DFT results

amorphous In-Ga-Zn oxide (In:Ga:Zn = 3:1:2), O atom (neighbours Ga at 1.89 Å (which has 4 O), Zn at 2.06 Å (6 O), Ga at 2.12 Å (5 O), In at 2.14 Å (5 O)), defect-free, quenched sample 6, 1 eV broadening, energy scale calibrated to ZnO's measured peak | r2SCAN with a full core hole (remark: not checked against measurements; a learned potential made the glass) | peak cross-section of the O K-edge absorption (1st of 3 peaks): 1.06 Mb | peak cross-section of the O K-edge absorption (2nd of 3 peaks): 0.91 Mb | peak cross-section of the O K-edge absorption (3rd of 3 peaks): 0.39 Mb